Compound, Space group, Theory, Result
tetragonal YNbAl, "P4/nmm, tetragonal", DFT (r2SCAN), average QTAIM charge of Y 1.51 e; average QTAIM charge of Nb -0.11 e; average QTAIM charge of Al -1.40 e
hexagonal W3MoS8, "P-6m2, hexagonal", r²SCAN+rVV10, average QTAIM charge of W 1.45 e; average QTAIM charge of Mo 1.31 e; average QTAIM charge of S -0.71 e
monoclinic KAgCoCl5, "C2/c, monoclinic", r²SCAN+U+rVV10, average QTAIM charge of K 0.88 e; average QTAIM charge of Ag 0.86 e; average QTAIM charge of Co 1.23 e; average QTAIM charge of Cl -0.59 e
monoclinic Hf4BSe5, "C2/m, monoclinic", DFT (r2SCAN), average QTAIM charge of Hf 1.92 e; average QTAIM charge of B -2.21 e; average QTAIM charge of Se -1.10 e
tetragonal Mo2Fe5AlB2, "P4/mbm, tetragonal", DFT (r2SCAN), average QTAIM charge of Mo 0.71 e; average QTAIM charge of Fe -0.41 e; average QTAIM charge of Al 1.89 e; average QTAIM charge of B -0.63 e
tetragonal BeAl2Po4, "I-4, tetragonal", r²SCAN+rVV10, average QTAIM charge of Be 1.45 e; average QTAIM charge of Al 1.74 e; average QTAIM charge of Po -1.23 e
orthorhombic NiIr, "Pmma, orthorhombic", DFT (r2SCAN), average QTAIM charge of Ni 0.28 e; average QTAIM charge of Ir -0.28 e
monoclinic RuO(PO4), "C2/c, monoclinic", DFT (r2SCAN), average QTAIM charge of Ru 2.28 e; average QTAIM charge of P 3.89 e; average QTAIM charge of O -1.23 e
orthorhombic FeNiB, "Pnma, orthorhombic", DFT (r2SCAN), average QTAIM charge of Fe 0.65 e; average QTAIM charge of Ni -0.15 e; average QTAIM charge of B -0.50 e
rhombohedral Cs4AgSb2Cl12, "R-3m, rhombohedral", r²SCAN+rVV10, average QTAIM charge of Cs 0.88 e; average QTAIM charge of Ag 0.72 e; average QTAIM charge of Sb 1.75 e; average QTAIM charge of Cl -0.65 e
triclinic CaU3Ti8O24, "P-1, triclinic", r²SCAN+U, average QTAIM charge of Ca 1.65 e; average QTAIM charge of U 2.85 e; average QTAIM charge of Ti 2.39 e; average QTAIM charge of O -1.22 e
Tl2CdBr2F2, I4/mmm, r²SCAN+rVV10, average QTAIM charge of Tl 0.75 e; average QTAIM charge of Cd 1.34 e; average QTAIM charge of Br -0.61 e; average QTAIM charge of F -0.80 e